Computed values

SiO2(101) (α-cristobalite, 4.9 single silanols/nm²), reaction O-TaCl4* + H → O-TaCl3* + HCl (ligand's removal by a hydrogen atom; following O-H* + TaCl5 → O-TaCl4* + HCl; the grafted Ta is bonded to one O and one OH of the surface), cell area 1.63 nm²; HSE06-D3(BJ)//r²SCAN+rVV10; calculated HOMO–LUMO gap of the thin slab before reaction (including surface states) 4.24 eV; top of the slab's occupied states referenced to vacuum before the step -8.59 eV; slab LUMO energy relative to vacuum before the reaction step -4.35 eV; calculated electronic gap of the thin slab model with its surface states in the TS structure 2.73 eV; calculated thin-slab Eg including surface states after reaction and desorption of any gaseous byproduct 2.21 eV; position of the slab's highest filled level on the vacuum scale following the reaction and release of any volatile product -5.36 eV
β-Si3N4(0001) with 6.0 NH2 and 6.0 NH per nm², etch step (*N)SiF3 + H2(g) → *NH + SiHF3(g) (H2 breaking the last Si-N back bond; once the site has reacted with 2 HF; the site also has a dative bond), 1.50 nm² cell; HSE06-D3(BJ)//r²SCAN+rVV10 (remark: the reference surface relaxed to a lower form); calculated HOMO–LUMO gap of the thin slab before the step, including surface states 4.61 eV; highest occupied orbital energy of the initial slab on the absolute vacuum scale -5.58 eV; lowest unoccupied level of the slab relative to the vacuum level before reaction -0.98 eV; calculated thin-slab bandgap (transition state, surface states included) 4.77 eV; calculated band gap Eg of the thin slab after reaction (surface states included, any gas-phase product removed) 4.16 eV; highest occupied orbital energy ε_HOMO of the slab relative to E_vac (post-step, any volatile product removed) -4.89 eV
Ge(100)-(2×1), with one H on each dimer atom, etch step (*Ge)2(*GeH)GeH + F(g) → (*Ge)2(*GeH)Ge• + HF(g) (F• taking H), 1.28 nm² cell; HSE06-D3(BJ)//r²SCAN+rVV10 (remark: its k-points omit Γ, so the gap may be too wide); calculated HOMO–LUMO gap of the thin slab before the step, including surface states 1.74 eV; highest occupied orbital energy of the initial slab on the absolute vacuum scale -5.12 eV; lowest unoccupied level of the slab relative to the vacuum level before reaction -3.38 eV; calculated band gap Eg of the thin slab after reaction (surface states included, any gas-phase product removed) 1.11 eV; highest occupied orbital energy ε_HOMO of the slab relative to E_vac (post-step, any volatile product removed) -5.12 eV; E_LUMO of the reacted slab (E_vac = 0, any gas product removed) -4.00 eV
pristine anatase TiO2(101), etch step *Ti + *OH + HBr(g) → *Ti-Br + H2O(g) (HBr turning OH into H2O; once the site has reacted with 1 HBr), cell area 1.16 nm²; HSE06-D3(BJ)//r²SCAN+rVV10; calculated HOMO–LUMO gap of the thin slab before the step, including surface states 2.87 eV; highest occupied orbital energy of the initial slab on the absolute vacuum scale -7.79 eV; lowest unoccupied level of the slab relative to the vacuum level before reaction -4.92 eV; calculated thin-slab bandgap (transition state, surface states included) 2.88 eV; calculated band gap Eg of the thin slab after reaction (surface states included, any gas-phase product removed) 2.71 eV; highest occupied orbital energy ε_HOMO of the slab relative to E_vac (post-step, any volatile product removed) -7.77 eV
H-Si(110) surface with each top Si atom singly terminated, etch step (*Si)SiCl3 → *SiCl + SiCl2(g) (SiCl2 leaving; once the site has reacted with 2 HCl), cell area 1.25 nm²; HSE06-D3(BJ)//r²SCAN+rVV10 (remark: its k-points omit Γ, so the gap may be too wide); calculated HOMO–LUMO gap of the thin slab before the step, including surface states 2.11 eV; highest occupied orbital energy of the initial slab on the absolute vacuum scale -6.04 eV; lowest unoccupied level of the slab relative to the vacuum level before reaction -3.93 eV
hydrogen-covered Si(001) with a (2×1) reconstruction, neutral Pb atom on Si's site, cell area 2.36 nm²; HSE06-D3(BJ)//r²SCAN+rVV10 (remark: its k-points omit Γ, so the gap may be too wide); calculated gap of the thin slab with its surface states (with Pb in the third atomic layer (between the dimer rows)) 1.77 eV; highest occupied level of the slab (with Pb in the third atomic layer (between the dimer rows), relative to vacuum) -5.21 eV; lowest unoccupied level of the slab (with Pb in the third atomic layer (between the dimer rows), relative to vacuum) -3.45 eV; calculated gap of the thin slab with its surface states (with Pb in the third atomic layer (under a dimer row)) 1.77 eV; highest occupied level of the slab (with Pb in the third atomic layer (under a dimer row), relative to vacuum) -5.27 eV; lowest unoccupied level of the slab (with Pb in the third atomic layer (under a dimer row), relative to vacuum) -3.50 eV
hydroxylated monoclinic HfO2(001), with 7.6 bridging OH per nm², reaction O-H* + InMe3 → O-InMe2* + CH4 (first ligand exchange), cell area 1.06 nm²; r²SCAN+rVV10; calculated HOMO–LUMO gap of the thin slab before reaction (including surface states) 4.80 eV; calculated electronic gap of the thin slab model with its surface states in the TS structure 3.81 eV; calculated thin-slab Eg including surface states after reaction and desorption of any gaseous byproduct 3.88 eV
unterminated a-InGaZnO4 slab, etch step *GaBr2 + HBr(g) → *GaBr2-Br + H (on 1 Br) (HBr splitting its H-Br bond; once the site has reacted with 2 HBr), at a site with one Ga that starts bonded to O at 1.86, O at 1.96, O at 2.01, O at 2.03 and Br at 2.36 Å, 1.16 nm² cell; HSE06-D3(BJ)//r²SCAN+rVV10 (remark: one patch of a glass that a learned potential made; the path only exchanges a proton, and ends with the molecule whole; the reference surface relaxed to a lower form; the site starts with other ligands than the equation's); calculated thin-slab bandgap (transition state, surface states included) 2.83 eV
amorphous Si2N2O with surface concentrations [NH2] = 1.7 nm⁻², [OH] = 3.4 nm⁻² and [NH] = 3.4 nm⁻², etch step (*NH)2(*O)Si(OH) + HF(g) + NH3(g) → (*NH)2(*O)SiF + H2O(g) + NH3(g) (HF replacing OH, with NH3 as the proton's relay), 1.18 nm² slab cell, reaction at the Si with starting bonds of 1.62 and 1.66 Å to O and 1.70 and 1.73 Å to N, of which the 1.62 Å one is cleaved; HSE06-D3(BJ)//r²SCAN+rVV10 (remark: one patch of a glass that a learned potential made; one site of one small amorphous model; the saddle covers only a later part of the step; the surface is metastable, as it has a lower form); calculated thin-slab bandgap (transition state, surface states included) 4.73 eV
hydrogen-passivated Si0.5Ge0.5(100)-2×1 surface with a single H bonded to every dimer atom, etch step (*Ge)(*GeH)(*Si)Si(OH) + H2O(g) + H2O(g) → (*GeH)(*Si)Si(OH)2 + *GeH + H2O(g) (H2O breaking the Si-Ge back bond, with a second H2O as the proton's relay), initial d(Si–O) = 1.66 Å, d(Si–Si) = 2.36 Å, d(Si–Ge) = 2.40 and 2.47 Å at the reacting Si, 2.40 Å bond cleaved, 1.22 nm² supercell; HSE06-D3(BJ)//r²SCAN+rVV10 (remark: its k-points omit Γ, so the gap may be too wide; one random arrangement of the alloy); calculated HOMO–LUMO gap of the thin slab before the step, including surface states 2.02 eV; highest occupied orbital energy of the initial slab on the absolute vacuum scale -5.13 eV; lowest unoccupied level of the slab relative to the vacuum level before reaction -3.11 eV; calculated thin-slab bandgap (transition state, surface states included) 1.90 eV; calculated band gap Eg of the thin slab after reaction (surface states included, any gas-phase product removed) 2.15 eV; highest occupied orbital energy ε_HOMO of the slab relative to E_vac (post-step, any volatile product removed) -5.20 eV
H-covered AlN(0001)-2×2 with N adatoms, neutral Ga atom on Al's site, cell area 1.00 nm²; HSE06-D3(BJ)//r²SCAN+rVV10 (remark: its k-points omit Γ, so the gap may be too wide); calculated gap of the thin slab with its surface states (with Ga in the third atomic layer) 5.00 eV; highest occupied level of the slab (with Ga in the third atomic layer, relative to vacuum) -6.88 eV; lowest unoccupied level of the slab (with Ga in the third atomic layer, relative to vacuum) -1.88 eV; calculated gap of the thin slab with its surface states (with Ga in the fifth atomic layer) 5.09 eV; highest occupied level of the slab (with Ga in the fifth atomic layer, relative to vacuum) -6.88 eV; lowest unoccupied level of the slab (with Ga in the fifth atomic layer, relative to vacuum) -1.79 eV
H-terminated 4H-SiC(0001) (one H per surface Si atom), etch step (*C)3SiH + O(g) → (*C)3Si• + OH(g) (O• taking H), cell area 0.98 nm²; HSE06-D3(BJ)//r²SCAN+rVV10 (remark: on the hexagonally stacked one of this polytype's two terraces); calculated HOMO–LUMO gap of the thin slab before the step, including surface states 3.44 eV; highest occupied orbital energy of the initial slab on the absolute vacuum scale -6.51 eV; lowest unoccupied level of the slab relative to the vacuum level before reaction -3.07 eV